Computed values

## Ce6Mg23Sn [Fm-3m]
r²SCAN results
Ce 5d orbital occupancy per atom: 2.8
occupied Ce 5d band center relative to the Fermi level: -1.21 eV
Ce 4f orbital occupancy per atom: 1.1
occupied Ce 4f band center relative to the Fermi level: -0.49 eV
Sn 5s orbital occupancy per atom: 1.4
occupied Sn 5s band center relative to the Fermi level: -6.80 eV

## CsCuMnCl5 [C2/c]
r²SCAN+U+rVV10 results
magnetization M: 0.50 μB per atom

## CaAg2F12 [P-4m2]
r²SCAN+rVV10 results
dE_g/dP: -73.2 meV/GPa
calculated band gap volume deformation potential: 1.47 eV
calculated derivative of the smallest direct gap with respect to ln V: 1.47 eV
B: 20.0 GPa

## NiIrZnGa [F-43m]
r²SCAN results
nickel 3d density of states at the Fermi energy per eV per nickel atom: 0.75
iridium 5d density of states at the Fermi energy per eV per iridium atom: 0.50
zinc 3d density of states at the Fermi energy per eV per zinc atom: 0.012
gallium 4s density of states at the Fermi energy per eV per gallium atom: 0.034
gallium 4p density of states at the Fermi energy per eV per gallium atom: 0.25